First-principles data

Calculations on YbB12 (Fm-3m) with DFT (LDA) yield a crystallographic density Dx of 5.03 g/cm^3, a signed distance to the hull of all other phases (positive above) of -5 meV per atom and a D(EF) of 0.30 per eV per atom. In the lab, it shows a density of 4.824 g/cm³ (UB12 type).